DFT results

Al1 Lu1 Pt1 (Pnma, no. 62) was studied in DFT-r2SCAN, where its interband ε$_{2}$ at 0.5 eV equals 41, its interband ε$_{2}$ at 0.75 eV equals 44, its interband ε$_{2}$ at 1 eV equals 45, its interband ε$_{2}$ at 1.25 eV equals 33, its interband ε$_{2}$ at 1.5 eV equals 22 and its interband ε$_{2}$ at 2 eV equals 15.
Within DFT-r2SCAN, Fe1 Ni2 (C2/m, no. 12) is found to have a maximum ρλ over the transport axes of 12.8 ×10⁻¹⁶ Ω m² and a spin polarization of the current of 61 %.